DFT results

Formula; Space group; Case; observed; Method; Result
Ba₂TiSnO₆; Fm-3m; (001) biaxial strain, ε = -1.5%; -; DFT (PBEsol); "density 6.863 g/cm³; mean distance to the nearest neighbour 2.138 Å; shortest distance from Sn to its first shell of neighbours 2.046 Å; longest distance from Sn to its first shell of neighbours 2.095 Å; strain normal to the (001) plane 1.054 %"
PtPdCo₆Si₄; Pm; -; -; r2SCAN meta-GGA; "density 9.206 g/cm³; mean distance to the nearest neighbour 2.303 Å; lattice constant a 5.140 Å; lattice constant b 3.750 Å; lattice constant c 7.182 Å; β of the conventional cell 90.39 °"
Pd₅Cu; P-6m2; -; -; r2SCAN meta-GGA; "density 11.39 g/cm³; mean distance to the nearest neighbour 2.672 Å; lattice constant a 2.726 Å; lattice constant c 13.50 Å; mean distance from the Pd site to its 12 nearest neighbours 2.749 Å"
C24H20ClNO2Se2; P-1; -; -; rVV10; "density 1.696 g/cm³; mean distance to the nearest neighbour 1.203 Å; lattice constant a 9.237 Å; lattice constant b 9.495 Å; lattice constant c 13.32 Å; mean distance from the Se site to its 2 nearest neighbours 1.930 Å"
CaAu4P2; R-3m; -; -; r2SCAN meta-GGA; "density 11.07 g/cm³; mean distance to the nearest neighbour 2.625 Å; lattice constant a 4.423 Å; lattice constant c 23.63 Å; mean distance from the Au site to its first shell of neighbours 2.848 Å"
FeNi7; P-6m2; -; -; DFT (PBEsol); "density 9.225 g/cm³; mean distance to the nearest neighbour 2.448 Å; lattice constant a 4.919 Å; lattice constant c 4.009 Å; mean distance from the Fe site to its 12 nearest neighbours 2.461 Å"
LuIn2Ga2N5; Immm; -; -; r2SCAN meta-GGA; "density 8.797 g/cm³; mean distance to the nearest neighbour 2.194 Å; lattice constant a 3.166 Å; lattice constant b 4.627 Å; lattice constant c 15.83 Å; mean distance from the Lu site to its 6 nearest neighbours 2.333 Å"
YNi₂Pb; P6₃/mmc; -; -; r2SCAN meta-GGA; "density 9.455 g/cm³; mean distance to the nearest neighbour 2.722 Å; lattice constant a 4.414 Å; lattice constant c 8.607 Å; mean distance from the Pb site to its 6 nearest neighbours 2.664 Å"
Sc₂CoIn₈; P4/mmm; -; -; r2SCAN meta-GGA; "density 7.474 g/cm³; mean distance to the nearest neighbour 2.929 Å; lattice constant a 4.480 Å; lattice constant c 11.82 Å; mean distance from the Co site to its 8 nearest neighbours 2.666 Å"
P2OS2; C2/m; -; -; HSE06+D3; "density 2.720 g/cm³; mean distance to the nearest neighbour 1.927 Å; lattice constant a 10.45 Å; lattice constant b 3.661 Å; lattice constant c 9.320 Å; β of the conventional cell 103.5 °"
BaPt2BiSb; P21/m; -; -; r2SCAN meta-GGA; "density 11.28 g/cm³; mean distance to the nearest neighbour 2.828 Å; lattice constant a 4.907 Å; lattice constant b 4.816 Å; lattice constant c 10.70 Å; β of the conventional cell 91.59 °"
La₃Zn₂Ga₂; C2/m; -; -; r2SCAN meta-GGA; "density 6.468 g/cm³; mean distance to the nearest neighbour 2.863 Å; lattice constant a 11.14 Å; lattice constant b 4.626 Å; lattice constant c 7.118 Å; β of the conventional cell 105.9 °"
LuTa₃O₉; Pnma; -; -; r2SCAN meta-GGA; "density 9.608 g/cm³; mean distance to the nearest neighbour 1.987 Å; lattice constant a 6.365 Å; lattice constant b 7.535 Å; lattice constant c 12.42 Å; mean distance from the Lu site to its 9 nearest neighbours 2.398 Å"
WTi₂Ge₃; Amm2; -; -; r2SCAN meta-GGA; "density 8.781 g/cm³; mean distance to the nearest neighbour 2.672 Å; lattice constant a 3.558 Å; lattice constant b 3.955 Å; lattice constant c 13.37 Å; mean distance from the Ge site to its first shell of neighbours 2.797 Å"
w-indium(III) nitride; -; -; density 6.91 g/cm³ (wurtzite, X-ray), a = 3.54, c = 5.7 Å; r2SCAN meta-GGA; "density 6.839 g/cm³; mean distance to the nearest neighbour 2.164 Å; lattice constant a 3.551 Å; lattice constant c 5.729 Å; shortest distance from In to another atom 2.164 Å"
InCu₂SnBi; C2/m; -; -; r2SCAN meta-GGA; "density 8.640 g/cm³; mean distance to the nearest neighbour 2.662 Å; lattice constant a 13.59 Å; lattice constant b 4.301 Å; lattice constant c 9.686 Å; β of the conventional cell 129.3 °"
AuAlSiO4; I-4; -; -; DFT (PBEsol); "density 5.545 g/cm³; mean distance to the nearest neighbour 1.763 Å; lattice constant a 4.940 Å; lattice constant c 7.756 Å; mean distance from the Au site to its 4 nearest neighbours 2.383 Å"
Pt₅Zn₃; R-3m; -; -; r2SCAN meta-GGA; "density 16.59 g/cm³; mean distance to the nearest neighbour 2.733 Å; lattice constant a 5.523 Å; lattice constant c 13.32 Å; mean distance from the Zn site to its 12 nearest neighbours 2.747 Å"
vacancy-ordered double perovskite potassium hexachlorostannate(IV); Fm-3m; uniaxially strained by -1.5% along [110]; unstrained K2SnCl6 (Fm-3m): density 2.687 g/cm³ (specific gravity); DFT (PBEsol); "density 2.807 g/cm³; mean distance to the nearest neighbour 2.663 Å; shortest distance from Sn to its first shell of neighbours 2.434 Å; longest distance from Sn to its first shell of neighbours 2.441 Å; mean transverse strain 0.406 %"
YCuTe2; C2/m; -; -; HSE06 hybrid DFT; "density 6.016 g/cm³; mean distance to the nearest neighbour 2.736 Å; lattice constant a 15.71 Å; lattice constant b 4.333 Å; lattice constant c 7.477 Å; β of the conventional cell 117.8 °"
Ba₃As₂Bi; P-62m; -; -; r2SCAN meta-GGA; "density 5.386 g/cm³; mean distance to the nearest neighbour 3.069 Å; lattice constant a 9.034 Å; lattice constant c 6.725 Å; mean distance from the Bi site to its first shell of neighbours 2.980 Å"
CuBi₂PbO₆; R3; -; -; DFT (PBEsol); "density 9.406 g/cm³; mean distance to the nearest neighbour 2.125 Å; lattice constant a 5.773 Å; lattice constant c 28.80 Å; mean distance from the Cu site to its 6 nearest neighbours 2.051 Å"
CdGaAsSe; R3m; -; -; r2SCAN meta-GGA; "density 5.465 g/cm³; mean distance to the nearest neighbour 2.503 Å; lattice constant a 4.117 Å; lattice constant c 20.87 Å; mean distance from the As site to its 4 nearest neighbours 2.519 Å"
Ti₃Nb₂V₂; C2/m; -; -; r2SCAN meta-GGA; "density 6.288 g/cm³; mean distance to the nearest neighbour 2.628 Å; lattice constant a 9.979 Å; lattice constant b 3.221 Å; lattice constant c 7.224 Å; β of the conventional cell 101.2 °"
MnTaMoIr; P4₂/mmc; -; -; DFT (PBEsol); "density 14.68 g/cm³; mean distance to the nearest neighbour 2.681 Å"
CaMg₅ZnCu; C2/c; -; -; r2SCAN meta-GGA; "density 2.733 g/cm³; mean distance to the nearest neighbour 2.777 Å; lattice constant a 9.259 Å; lattice constant b 10.50 Å; lattice constant c 8.075 Å; β of the conventional cell 115.9 °"
Be2CdZnSe4; I-42m; -; -; r2SCAN meta-GGA; "density 5.011 g/cm³; mean distance to the nearest neighbour 2.345 Å; lattice constant a 5.489 Å; lattice constant c 11.26 Å; mean distance from the Be site to its 4 nearest neighbours 2.285 Å"
Ir₆Ge₂Si; P-62m; -; -; DFT (PBEsol); "density 17.69 g/cm³; mean distance to the nearest neighbour 2.568 Å; lattice constant a 7.221 Å; lattice constant c 2.758 Å; mean distance from the Ir site to its first shell of neighbours 2.730 Å"
MoPt₃; Pm-3m; (001) biaxial strain, ε = -1.5%; -; DFT (PBEsol); "density 18.99 g/cm³; mean distance to the nearest neighbour 2.732 Å; shortest distance from Pt to its first shell of neighbours 2.732 Å; longest distance from Pt to its first shell of neighbours 2.777 Å; strain normal to the (001) plane 1.752 %"
fcc argon; -; -; density 1.67 g/cm³ (solid); r²SCAN+D3(BJ); density 1.785 g/cm³
Mg₃La₃Pt₂Zn; P-62m; -; -; r2SCAN meta-GGA; "density 7.311 g/cm³; mean distance to the nearest neighbour 2.946 Å; lattice constant a 7.636 Å; lattice constant c 4.251 Å; mean distance from the Zn site to its 6 nearest neighbours 2.805 Å"
rutile SnO2; P42/mnm; -; density 6.95 g/cm³ (298 K), a = 4.738, c = 3.187 Å (tetragonal); HSE06 hybrid DFT; "density 6.922 g/cm³; mean distance to the nearest neighbour 2.060 Å; lattice constant a 4.759 Å; lattice constant c 3.193 Å; shortest distance from Sn to another atom 2.060 Å"